At the r2SCAN level, the H-decorated V_P near the interface of In₀.₅Ga₀.₅As grown pseudomorphically on InP(001) (z = 2.3 Å into InP, with z = 0 at interface 1) (remark: one site in one model; one charge is only metastable; the same calculation in HSE06 missed its lab check) shows an E(+2/+1) − E_V, with E_V of In₀.₅Ga₀.₅As of 0.25 eV, an E(+1/0) − E_V, with E_V of In₀.₅Ga₀.₅As of -0.21 eV, an E(0/-1) − E_V, with E_V of In₀.₅Ga₀.₅As of 0.75 eV, an E(0/-2) − E_V, with E_V of In₀.₅Ga₀.₅As of 0.73 eV and an E(-1/-2) − E_V, with E_V of In₀.₅Ga₀.₅As of 0.71 eV. According to HSE06, an O vacancy with added F near the interface of Al2O3 on cation-terminated In0.5Ga0.5As(001) (0.1 Å into the In0.5Ga0.5As from interface 1, the upper cation-terminated (001) face of In0.5Ga0.5As against Al2O3) (remark: one site in one model; one charge is only metastable; includes a wider rearrangement of the stack; this method missed its lab check) has an E(+1/0) − E_V, with E_V of In₀.₅Ga₀.₅As of 1.25 eV, an E(+1/-1) − E_V, with E_V of In₀.₅Ga₀.₅As of 1.03 eV and an E(0/-1) − E_V, with E_V of In₀.₅Ga₀.₅As of 0.81 eV. At the r2SCAN level, an As vacancy near the interface of pseudomorphic In0.5Al0.5As on In0.5Ga0.5As(001) (6.6 Å into the In0.5Ga0.5As from interface 1, at a site bonded to 2 Ga + 2 In) (remark: one site in one model; one charge is only metastable; not converged with the cell's size; the same calculation in HSE06 missed its lab check) shows an E(+1/-1) − E_V, with E_V of In₀.₅Ga₀.₅As of 0.48 eV, an E(0/-1) − E_V, with E_V of In₀.₅Ga₀.₅As of 0.46 eV and an E(-1/-2) − E_V, with E_V of In₀.₅Ga₀.₅As of 0.87 eV.